Calculated properties

With MACE-MPA-0 (machine-learned potential), we obtain for the Te<sub>Br</sub> defect in Cs<sub>2</sub>PdBr<sub>4</sub> in P4/mmm (substituted fraction x = 1/16) a substitution energy of 1.96 eV.
With GGA-PBEsol, we obtain for the Pd<sub>Au</sub> defect in B2 MgAu in Pm-3m (substituted fraction x = 1/16) (remark: doubtful: it includes the strain energy of another functional's geometry) a substitution energy of -0.27 eV.